Calculations on CdSbP [C2, monoclinic] with HSE06 yield a computed energy band gap of 0.8 eV.